According to rev-vdW-DF2, the reaction SiH3CH3* → SiH2CH3* + H* on Si-terminated MnP-type RhSi(011) (axes b < a < c) precovered with 4.4 PF3 per nm² (cell cross-section 1.58 nm^2) has a Si-H distance in the transition state (breaking bond) of 1.70 Å, a magnitude of the transition state's imaginary frequency (rigid slab) of 55 cm-1, a net Bader charge on the adsorbate in the transition state of 0.17 e and a zero-point correction to the forward barrier of -0.02 eV.